First-principles data

Formula; Symmetry; System; Method; Mean surface energy [J/m²]; Mean tensile surface stress averaged over directions [N/m]
V6GeSb; Pm-3; (100) face, half a plane of V termination above V2Ge and, on the other side, half a plane of V termination above V2Sb; r2SCAN; 2.29; 2.8
Dy3Fe2Si3; Cmcm; (021) face, Si termination above Dy, Fe and Dy and, on the other side, Dy termination above Si, Si and DyFe; r2SCAN; 1.45; 0.3
Ti8C4O3; C2/m; (110) face, 3 Ti (out of 4 Ti) termination above C2O2, 4 Ti and C2O and, on the other side, Ti (out of 4 Ti) termination above C2O; r2SCAN; 2.96; 0.7
CeYb3S6; P21/m; (001) surface, ending in Yb over S and, on the other side, ending in S over S and Ce; r2SCAN+rVV10; 0.83; -0.2
Cd2Ge2AsP3; C2; (11-1) face, P termination above Ge and, on the other side, P termination above CdGe; r2SCAN; 0.68; 0.8
ZrMnIr; Imma; (101) face, Zr termination above Mn and, on the other side, MnIr2 termination above Zr; r2SCAN; 2.21; 0.2
semi-Heusler MnCuSb; -; (111) face, Mn termination above Cu and, on the other side, Sb termination above Cu; r2SCAN; 1.04; 1.2
BaMg2InGa; I4mm; (101) surface, ending in Ba over Mg and, on the other side, ending in Mg over Ga; r2SCAN; 0.83; 0.0
Gd2Tl; P63/mmc; (10-10) face, 2 Gd termination above GdTl and, on the other side, GdTl termination above GdTl; r2SCAN; 1.10; 0.8
MnPd7P2; I4/mmm; (101) face, Pd termination above Mn and, on the other side, Pd termination above P; r2SCAN; 1.36; 1.5
Cu2HgSnSe2S2; C2; (001) face, half a plane of Hg termination above Se; r2SCAN; 0.38; 0.1
Mg6In5Sn; Immm; (011) face, Mg termination above Sn and, on the other side, In termination above Mg, In, Mg, In, Mg, In, Mg and In; r2SCAN; 0.70; 0.7
CuPt-ordered GaAlAs2; R3m; (01-18) surface, ending in GaAlAs2 over GaAlAs2; r2SCAN; 0.79; 0.6
Zr3NiIr2GaAl2; Amm2; (011) face, Ga termination above ZrNiAl and, on the other side, Ir termination above Zr; r2SCAN; 2.10; 0.3
La16Ni8O33; I-4; (101) face, O termination above Ni4O4, O and O and, on the other side, 3 O termination above O and La; r2SCAN; 1.05; 0.9
La5Si4; P41212; (001) surface, ending in half a plane of La over Si; r2SCAN; 0.92; -0.4